First-principles data

Crystal  Space group  Functional  Maximum phonon frequency [1/cm]  Highest LO phonon frequency at Γ [1/cm]  Average phonon frequency [1/cm]  Debye temperature from the mean phonon frequency [K]  Largest frequency gap in the phonon band structure [1/cm]  ZPVE [meV per atom]
triclinic WBrCl3  #2  r²SCAN+U+rVV10  386  386  169  324  42  31.4